Q: What does HSE06 on r²SCAN geometries give for an O atom (bonded to 2 In and 1 Ga at 1.85 to 2.08 Å) in a-InGaZnO4 at a low density of 5.24 g/cm³ (quenched sample no. 6, free of defects) (remark: such values missed their lab check; a learned potential made the glass)?
A: The ¹⁷O QCC (C_Q) is 4.72 MHz.